BaZn5 (space group Cmcm), Cd substituting for Zn (site 2 of 3), 1 in 20 / r²SCAN / cell parameter a 10.80 Å / b-axis lattice constant 8.337 Å / length of lattice vector c 5.348 Å / ⟨d⟩ from the doped site to its 8 NNs 2.729 Å / change in cell volume per atom 2.231 %
AuGaTe2 (space group I-42d) / WC (remark: doubtful: it includes the strain energy of another functional's geometry) / enthalpy of formation -0.2 eV atom⁻¹
orthorhombic AgHg₂BS₄ (space group Pmn2₁, #31) / HSE06 / calculated widest DOS gap near the Fermi level E_F 1.660 eV / calculated occupied-unoccupied gap 1.660 eV
tetragonal KHg₄As₃ (space group P4/mmm, #123) / MGGAC / calculated energy gap 0.0 eV
AgNCO (space group P21/m), Se substituting for N, 1 in 12 / LDA (remark: doubtful: it includes the strain energy of another functional's geometry) / substitutional energy 3.5 eV
orthorhombic TaMn₂Cr₃ (space group Amm2, #38) / HSE06 / density of states within about 0.4 eV of the Fermi energy 0.582 states/eV per atom
ScMnSi, (100)-oriented slab, thickness t ≈ 8 Å (ordered-cell indices), Fe substitution at the outermost Mn sites / GGA-PBEsol / density of states within about 0.2 eV of the Fermi energy 0.798 states/eV per atom / DOS spin polarization near E_F -11.98 % / largest atomic spin magnetic moment 1.906 μ_B
trigonal GaAl₂N₂As (space group P3m1, #156), Hg dopant on an Al site (site 3 of 4), 1 in every 16 substituted / r²SCAN / cell parameter a 3.382 Å / length of lattice vector c 17.16 Å / ⟨d⟩ from the doped site to its 4 NNs 2.274 Å / change in cell volume per atom 1.722 %
trigonal TaCrGaC (space group P3̄m1, #164), Se dopant on a C site (next to 6 Cr), 1 in every 8 substituted / GGA-PBEsol / density of states within about 0.4 eV of the Fermi energy 0.684 states/eV per atom
cubic Cr₂Ir (space group Fd3̄m, #227), Sb dopant on a Cr site, 1 in every 16 substituted / vdW-DF-cx (remark: doubtful: it includes the strain energy of another functional's geometry) / substitutional energy 2.5 eV
tetragonal Sc₄IrPd₃ (space group P4/mmm, #123), neutral Ir antisite on the Sc site (next to 4 Ir, 4 Pd and 6 Sc), 32-atom supercell / HSE06 / density of states within about 0.4 eV of the Fermi energy 0.461 states/eV per atom
CaBe2Ge2-type TbIr₂Si₂ (100) surface, film 6.1 angstroms in thickness / GGA-PBEsol / surface energy 1.9 J/m2